Simulation summary

HISS predicts that a near-interface Ga vacancy, Al2O3 on As-terminated (001) In0.5Ga0.5As (2.4 Å toward the In0.5Ga0.5As interior from interface 2, at the lower, As-terminated (001) face of In0.5Ga0.5As against Al2O3, 4 As neighbour shell) (remark: one site in one model; a metastable level in HSE06; the defect moves or rebonds away from this site; not converged with the cell's size; the same calculation in HSE06 missed its lab check) has a +3/+2 CTL relative to the In0.5Ga0.5As VBM of 0.75 eV and a 0/-1 CTL relative to the In0.5Ga0.5As VBM of 0.77 eV.